Simulation summary

[DFT (r2SCAN)] Mg6Ni5Rh [Cmmm]: C66 = 29.9 GPa
[r2SCAN with spin–orbit coupling] CrMnSe4 [P2/m]: MAE per unit volume = 0.20 MJ/m³